DFT results

TaNbMo2 [P4/mmm, no. 123]
functional: r²SCAN
N_5d(E_F) of Ta in states/(eV·Ta atom): 0.35
N_4d(E_F) of Nb in states/(eV·Nb atom): 0.36
N_4d(E_F) of Mo in states/(eV·Mo atom): 0.53

lanthanum manganese oxide (LaMnO3) [Pnma, no. 62]
functional: r2SCAN+U
N_5d(E_F) of La in states/(eV·La atom): 0.007
N_4f(E_F) of La in states/(eV·La atom): 0.005
N_3d(E_F) of Mn in states/(eV·Mn atom): 0.23
N_2p(E_F) of O in states/(eV·O atom): 0.065

La3TiSb5 [P63/mcm]
functional: r2SCAN+rVV10
N_5d(E_F) of La in states/(eV·La atom): 0.18
N_4f(E_F) of La in states/(eV·La atom): 0.068
N_3d(E_F) of Ti in states/(eV·Ti atom): 0.52
N_5s(E_F) of Sb in states/(eV·Sb atom): 0.007
N_5p(E_F) of Sb in states/(eV·Sb atom): 0.28

YMg2Ag2Sn2 [R-3m, no. 166]
functional: r²SCAN
N_4d(E_F) of Y in states/(eV·Y atom): 0.68
N_4d(E_F) of Ag in states/(eV·Ag atom): 0.029
N_5s(E_F) of Sn in states/(eV·Sn atom): 0.017
N_5p(E_F) of Sn in states/(eV·Sn atom): 0.29

La3AgSn3 [C2/m, no. 12]
functional: r²SCAN
N_5d(E_F) of La in states/(eV·La atom): 0.71
N_4f(E_F) of La in states/(eV·La atom): 0.058
N_4d(E_F) of Ag in states/(eV·Ag atom): 0.042
N_5s(E_F) of Sn in states/(eV·Sn atom): 0.014
N_5p(E_F) of Sn in states/(eV·Sn atom): 0.22

La3Fe2Sn4 [C2/m, no. 12]
functional: r²SCAN
N_5d(E_F) of La in states/(eV·La atom): 0.61
N_4f(E_F) of La in states/(eV·La atom): 0.058
N_3d(E_F) of Fe in states/(eV·Fe atom): 0.84
N_5s(E_F) of Sn in states/(eV·Sn atom): 0.017
N_5p(E_F) of Sn in states/(eV·Sn atom): 0.18

LaPt2Zn3 [P6/mmm, no. 191]
functional: r²SCAN
N_5d(E_F) of La in states/(eV·La atom): 0.85
N_4f(E_F) of La in states/(eV·La atom): 0.089
N_5d(E_F) of Pt in states/(eV·Pt atom): 0.18
N_3d(E_F) of Zn in states/(eV·Zn atom): 0.011

Ce3IrI3 [I4132, no. 214]
functional: r2SCAN+rVV10
N_5d(E_F) of Ce in states/(eV·Ce atom): 0.27
N_4f(E_F) of Ce in states/(eV·Ce atom): 0.080
N_5d(E_F) of Ir in states/(eV·Ir atom): 0.016
N_5p(E_F) of I in states/(eV·I atom): 0.014

La2Sc2CSb2 [I4/mmm]
functional: r²SCAN
N_5d(E_F) of La in states/(eV·La atom): 1.16
N_4f(E_F) of La in states/(eV·La atom): 0.092
N_3d(E_F) of Sc in states/(eV·Sc atom): 0.70
N_2p(E_F) of C in states/(eV·C atom): 0.081
N_5s(E_F) of Sb in states/(eV·Sb atom): 0.005
N_5p(E_F) of Sb in states/(eV·Sb atom): 0.082

MnCoPt3 [Cmcm, no. 63]
functional: r²SCAN
N_3d(E_F) of Mn in states/(eV·Mn atom): 0.28
N_3d(E_F) of Co in states/(eV·Co atom): 0.61
N_5d(E_F) of Pt in states/(eV·Pt atom): 0.35

CaAu8Zn4 [I4/mmm, no. 139]
functional: r²SCAN
N_3d(E_F) of Ca in states/(eV·Ca atom): 0.25
N_5d(E_F) of Au in states/(eV·Au atom): 0.063
N_3d(E_F) of Zn in states/(eV·Zn atom): 0.006

Nb12Al3Sn [Pmmm]
functional: r²SCAN
N_4d(E_F) of Nb in states/(eV·Nb atom): 1.45
N_3p(E_F) of Al in states/(eV·Al atom): 0.44
N_5s(E_F) of Sn in states/(eV·Sn atom): 0.031
N_5p(E_F) of Sn in states/(eV·Sn atom): 0.40

TiPd12Au3 [P4/mmm]
functional: r²SCAN
N_3d(E_F) of Ti in states/(eV·Ti atom): 0.64
N_4d(E_F) of Pd in states/(eV·Pd atom): 1.07
N_5d(E_F) of Au in states/(eV·Au atom): 0.22

SrAu6Ge2 [C2/m, no. 12]
functional: r²SCAN
N_4d(E_F) of Sr in states/(eV·Sr atom): 0.30
N_5d(E_F) of Au in states/(eV·Au atom): 0.081
N_4s(E_F) of Ge in states/(eV·Ge atom): 0.064
N_4p(E_F) of Ge in states/(eV·Ge atom): 0.44

CaAg2Sn [Pmmn, no. 59]
functional: r²SCAN
N_3d(E_F) of Ca in states/(eV·Ca atom): 0.25
N_4d(E_F) of Ag in states/(eV·Ag atom): 0.030
N_5s(E_F) of Sn in states/(eV·Sn atom): 0.019
N_5p(E_F) of Sn in states/(eV·Sn atom): 0.28

Cs2CuCrSe4 [Fddd, no. 70]
functional: r2SCAN+rVV10
N_3d(E_F) of Cu in states/(eV·Cu atom): 0.26
N_3d(E_F) of Cr in states/(eV·Cr atom): 1.50
N_4p(E_F) of Se in states/(eV·Se atom): 0.53

ThGa2 [P6/mmm, no. 191]
functional: r²SCAN
N_6d(E_F) of Th in states/(eV·Th atom): 0.20
N_5f(E_F) of Th in states/(eV·Th atom): 0.17
N_4s(E_F) of Ga in states/(eV·Ga atom): 0.024
N_4p(E_F) of Ga in states/(eV·Ga atom): 0.057

YCoIrB2 [I-4m2]
functional: r²SCAN
N_4d(E_F) of Y in states/(eV·Y atom): 0.35
N_3d(E_F) of Co in states/(eV·Co atom): 0.40
N_5d(E_F) of Ir in states/(eV·Ir atom): 0.22
N_2p(E_F) of B in states/(eV·B atom): 0.17

Y7SiS5 [Cmcm, no. 63]
functional: r²SCAN
N_4d(E_F) of Y in states/(eV·Y atom): 0.76
N_3p(E_F) of Si in states/(eV·Si atom): 0.094
N_3p(E_F) of S in states/(eV·S atom): 0.061

Sc2GaS4 [Fd-3m, no. 227]
functional: r²SCAN
N_3d(E_F) of Sc in states/(eV·Sc atom): 0.66
N_4s(E_F) of Ga in states/(eV·Ga atom): 0.17
N_4p(E_F) of Ga in states/(eV·Ga atom): 0.091
N_3p(E_F) of S in states/(eV·S atom): 0.037

BaPt5Ge3 [Cmcm, no. 63]
functional: r²SCAN
N_5d(E_F) of Ba in states/(eV·Ba atom): 0.29
N_5d(E_F) of Pt in states/(eV·Pt atom): 0.31
N_4s(E_F) of Ge in states/(eV·Ge atom): 0.060
N_4p(E_F) of Ge in states/(eV·Ge atom): 0.34

Y4NiSeS2 [P2/m, no. 10]
functional: r²SCAN
N_4d(E_F) of Y in states/(eV·Y atom): 0.78
N_3d(E_F) of Ni in states/(eV·Ni atom): 0.25
N_4p(E_F) of Se in states/(eV·Se atom): 0.069
N_3p(E_F) of S in states/(eV·S atom): 0.092

SrPdGa3 [I4mm, no. 107]
functional: r²SCAN
N_4d(E_F) of Sr in states/(eV·Sr atom): 0.39
N_4d(E_F) of Pd in states/(eV·Pd atom): 0.21
N_4s(E_F) of Ga in states/(eV·Ga atom): 0.056
N_4p(E_F) of Ga in states/(eV·Ga atom): 0.34

ScMgRh4Al2 [P4/mmm, no. 123]
functional: r²SCAN
N_3d(E_F) of Sc in states/(eV·Sc atom): 0.17
N_4d(E_F) of Rh in states/(eV·Rh atom): 0.23
N_3p(E_F) of Al in states/(eV·Al atom): 0.16